Simulation summary

## pristine ruthenium (0001) substrate, surface Ru atom (bonded to 9 Ru, and to N and Zr of the adsorbate; 0.2 Å above the adsorbate-free surface's top heavy atom) beside intact adsorbed Zr(NMe2)4, adsorbed at a surface density of 0.99 × 10¹⁴ per cm²
RPBE ΔSCF on r²SCAN+rVV10 geometries results
remark: its lab check passed, but had no case like this
Ru 3d5/2 core-level binding energy relative to E_F (calibrated against one experimental peak): 279.78 eV
Ru 3d5/2 binding energy shift relative to the substrate peak: -0.22 eV

## bare RuAl(110), surface Ru atom (bonded to H, 6 Al and 4 Ru; level with the adsorbate-free surface's top heavy atom; one of 2 alike) beside reacted SiH4 (split into SiH2 (on Ru) and 2 × H (on Ru)), coverage 1.00 per nm²
PBEsol ΔSCF on r²SCAN+rVV10 geometries results
remark: its lab check passed, but had no case like this; its calibration, in a metal, may not carry over; other products may be lower
Ru 3d5/2 core-level binding energy relative to E_F (calibrated against one experimental peak): 278.66 eV

## pristine iridium (111) substrate, Ru atom (in C5H5Ru; bonded to 5 C, and to 3 Ir of the surface) of the adsorbed product of the step RuCp2 → Ru(C5H5)* + C5H5*, adsorbed at a surface density of 0.98 × 10¹⁴ per cm²
RPBE ΔSCF on r²SCAN+rVV10 geometries results
remark: its lab check passed, but had no case like this; its calibration, in a metal, may not carry over; the product may have lower forms; less sure for a transition metal in a compound
Ru 3d5/2 core-level binding energy relative to E_F (calibrated against one experimental peak): 279.70 eV

## pristine tungsten (110) substrate, Ru atom (in C8H10O2Ru; bonded to 6 C, and to W of the surface) of the adsorbed product of the step Ru(dmbd)(CO)3 → Ru(dmbd)(CO)2* + CO* (dmbd = 2,3-dimethylbutadiene), adsorbed at a surface density of 0.88 × 10¹⁴ per cm²
RPBE ΔSCF on r²SCAN+rVV10 geometries results
remark: its lab check passed, but had no case like this; its calibration, in a metal, may not carry over; the product may have lower forms; less sure for a transition metal in a compound
Ru 3d5/2 core-level binding energy relative to E_F (calibrated against one experimental peak): 279.93 eV

## hydroxylated monoclinic HfO2 (-111) facet with 2.3 terminal OH and 2.3 μ-OH groups per nm², Ru atom (in C7H9Ru; bonded to 5 C, and to 3 O and Hf of the surface) of the adsorbed product of the step O-H* + Ru(EtCp)(dmpd) → O-Ru(EtCp)* + Hdmpd (dmpd = 2,4-dimethylpentadienyl), adsorbed at a surface density of 0.76 × 10¹⁴ per cm²
PBEsol ΔSCF on r²SCAN+rVV10 geometries results
remark: its lab check passed, but had no case like this; its calibration, in a metal, may not carry over; the product may have lower forms; less sure for a transition metal in a compound
ruthenium 3d5/2 ionisation energy referred to the adsorbate-free surface's vacuum level after calibration against a single measured line: 285.65 eV

## hydroxylated α-Al2O3(0001) surface with 15.3 bridging OH groups per nm², Ru atom (in C5H5Ru; bonded to 5 C, and to 3 O of the surface) of the adsorbed product of the step O-H* + RuCp2 → O-Ru(C5H5)* + CpH, adsorbed at a surface density of 0.73 × 10¹⁴ per cm²
HSE06 ΔSCF on r²SCAN+rVV10 geometries results
remark: its lab check passed, but had no case like this; its calibration, in a metal, may not carry over; the product may have lower forms; less sure for a transition metal in a compound
ruthenium 3d5/2 ionisation energy referred to the adsorbate-free surface's vacuum level after calibration against a single measured line: 284.58 eV

## bare Mo(110), Ru atom (bonded to 8 C, and to Mo of the surface) of intact adsorbed RuCpEt(CO)2, coverage 0.89 per nm²
r²SCAN ΔSCF on r²SCAN+rVV10 geometries results
remark: its lab check passed, but had no case like this; its calibration, in a metal, may not carry over; less sure for a transition metal in a compound
Ru 3d5/2 core-level binding energy relative to E_F (calibrated against one experimental peak): 280.58 eV

## α-cristobalite SiO2(101) with 4.9 Q³ silanols/nm², Ru atom (in a molecule with no bond to the surface; bonded to 10 C) of intact adsorbed RuCp2, adsorbed at a surface density of 0.61 × 10¹⁴ per cm²
r²SCAN ΔSCF on r²SCAN+rVV10 geometries results
remark: its lab check passed, but had no case like this; its calibration, in a metal, may not carry over; less sure for a transition metal in a compound
ruthenium 3d5/2 ionisation energy referred to the adsorbate-free surface's vacuum level after calibration against a single measured line: 285.95 eV